[r²SCAN] NZP-type KHf₂P₃O₁₂(011̄2) surface, against: SiC: VBM depth below vacuum (semi-local functional) = 7.74 eV, semi-local DFT electron affinity (EA) = 1.95 eV